{"compound": "lanthanum ruthenium germanide La₃Ru₂Ge₄", "space_group": "C2/m", "method": "r2SCAN meta-GGA", "interband ε_2 averaged over 800–2500 nm": 32}